First-principles data

formula, symmetry, case, method, remark, result
CuIrGeS4, Imma, "neutral iridium-on-germanium antisite, 28-atom cell", SOGGA11, doubtful, total spin moment per cell 0.000 μ_B; maximum local spin moment 0.000 μ_B
wurtzite ZnTe, -, "iron dopant on a zinc site, 5.56% Fe", r²SCAN, -, total spin moment per cell 4 μ_B; maximum local spin moment 3.433 μ_B
ordered HfSn0.5Ge0.5O4, Pmmm, "nitrogen dopant on an oxygen site (next to 1 Hf and 2 Sn), 1 in 24", r²SCAN, -, total spin moment per cell 1 μ_B; maximum local spin moment 0.745 μ_B
alpha-NiMoO4, C2/m, "Ta substituting for Ni (site 1 of 2), 1 in 4", r²SCAN, doubtful, total spin moment per cell 5 μ_B
NbVO5, Pnma, "aluminum dopant on a vanadium site, 1 in 4", PBEsol, doubtful: the cell isn't fully relaxed, total spin moment per cell 1.525 μ_B; maximum local spin moment 0.234 μ_B
Rb2SrCdAs2, P-4m2, "lithium dopant on a cadmium site, 1 in 4", r²SCAN, -, total spin moment per cell 1 μ_B; maximum local spin moment 0.136 μ_B
LiBa4Ta3O12, Im-3m, "neutral O vacancy (5-fold site), 40-atom cell", AM05, "doubtful: the moment doesn't fit the electron count, so bands are partly filled on this k-mesh", total spin moment per cell 1.483 μ_B; maximum local spin moment 0.266 μ_B
rutile SnO2, P4_2/mnm, "silver dopant on a tin site, 1 in 8", revTPSS, doubtful, total spin moment per cell 0.500 μ_B; maximum local spin moment 0.160 μ_B
ilmenite-type ZnSiO3, R-3, "Ni substituting for Zn, 1 in 8", PBEsol, -, total spin moment per cell 2 μ_B; maximum local spin moment 1.573 μ_B
Mn3WO6, R3, "Au substituting for Mn (site 2 of 3), 1 in 12", r2SCAN+rVV10, -, total spin moment per cell 16 μ_B; maximum local spin moment 4.285 μ_B
CrHfCN, Cm, "manganese dopant on a chromium site, 1 in 8", r2SCAN+rVV10, doubtful, total spin moment per cell 0.477 μ_B; maximum local spin moment 3.103 μ_B
Ba3SrNb2O9, P-3m1, "silicon dopant on an oxygen site (6-fold site), 1 in 18", mTASK, "doubtful: the moment doesn't fit the electron count, so bands are partly filled on this k-mesh", total spin moment per cell 1.774 μ_B; maximum local spin moment 0.481 μ_B
ordered In0.5Ga0.5N, Amm2, "neutral vacant gallium site (site 2 of 2), 32-atom cell", LDA, -, total spin moment per cell 2.974 μ_B; maximum local spin moment 0.753 μ_B
Cs2PtCl2Br2, Pmm2, "O substituting for Br, 1 in 8", PBEsol+SOC, "doubtful: the moment doesn't fit the electron count, so bands are partly filled on this k-mesh", total spin moment per cell 0.629 μ_B; maximum local spin moment 0.265 μ_B; maximum on-site orbital magnetic moment (absolute value) 0.091 μ_B
Ca3Cu2Mn2As4, P-3m1, "zinc dopant on an arsenic site (3-fold site), 1 in 12", r²SCAN, doubtful, total spin moment per cell 0.951 μ_B
CoPdNi2, P-6m2, "zinc dopant on a palladium site, 1 in 9", r²SCAN, doubtful, total spin moment per cell 33.7 μ_B